{"compound": "MnPt5Ga", "space_group": "P4/mmm", "method": "r²SCAN", "unscreened plasma energy of free electrons [eV]": 5.45, "least unscreened plasma energy over polarisations [eV]": 4.91, "lowest plasmon [eV]": 22.85, "plasmonic quality −ε1/ε2 at 633 nm": 0.12, "sunlight absorbed by an opaque piece [%]": 36, "daylight through a 10 nm film [%]": 17}